First-principles data

Te₈Ti₃Zr, neutral Zr_Ti center in a sheet, 36-atom host supercell by r2SCAN+rVV10 => calculated E_gap (HOMO-LUMO) 0.000 eV
Ge₂S₉SeSn₈ (P1, #1), neutral Se_S center (site 2 of 9), 40-atom host supercell by DFT-PBEsol (remark: doubtful: the k-points may have missed a band edge, or a crossing of bands) => calculated E_gap (HOMO-LUMO) 0.047 eV
In₂NP (P3m1, #156), C_N center (site 2 of 4), on 1 of 12 sublattice sites by DFT-r2SCAN => calculated E_gap (HOMO-LUMO) 0.000 eV
As₄Ga₃In₃Sb₂ (Pm, #6), neutral Ga_Sb center (next to 1 Ga and 3 In), 24-atom host supercell by DFT-HSE06 => calculated E_gap (HOMO-LUMO) 0.000 eV